HSE06 on r²SCAN geometries gives a Zn atom (bonded to 5 O; to 6 O without the defect; 2.28 Å from the defect) at interstitial H (charge -1; as a hydroxyl; nearest metals Zn at 2.2 Å, Zn at 2.3 Å, In at 2.5 Å, In at 2.6 Å and In at 2.7 Å) in amorphous InGaZnO4 cooled from the melt at 270 K/ps (remark: such values missed their lab check; a learned potential made the glass; metals trap two of the electrons, and in HSE06 such forms are almost never as stable as charge +1; includes a lasting rearrangement of the glass) a ⁶⁷Zn quadrupolar coupling constant C_Q of -18.4 MHz.